Si-terminated fluorite CoSi2(111) homojunction at an interfacial C coverage of 8.2 atoms nm⁻², stack order bottom → top, close-packed atomic rows parallel, both electrodes aligned
functional: r2SCAN meta-GGA
remark: an idealized interface
mean Bader charge of the interlayer's C atoms: -1.04 e
shortest C-Si distance: 1.93 Å
shortest C-Co distance: 1.84 Å

junction of two C54 TiSi2(001) slabs with an interlayer of 11.9 carbon atoms per nm², bottom layer first, close-packed atomic rows parallel, lattice parameters ordered a < b < c
functional: r2SCAN meta-GGA
remark: an idealized interface; a lower structure may exist
mean Bader charge of the interlayer's C atoms: -2.63 e
shortest C-Si distance: 1.81 Å
shortest C-Ti distance: 2.27 Å

C-intercalated hcp Ru(0001) / hcp Ru(0001) junction at 3.5 C atoms per nm², layers listed bottom to top, close-packed directions aligned
functional: r2SCAN meta-GGA
remark: an idealized interface
mean Bader charge of the interlayer's C atoms: -0.89 e
shortest C-Ru distance: 2.02 Å

CsCl-type RuAl(110) / 12.7 C atoms nm⁻² / CsCl-type RuAl(110), layers listed bottom to top, close-packed directions aligned
functional: r2SCAN meta-GGA
remark: an idealized interface; a lower structure may exist
mean Bader charge of the interlayer's C atoms: -0.89 e
shortest C-Al distance: 2.09 Å
shortest C-Ru distance: 2.02 Å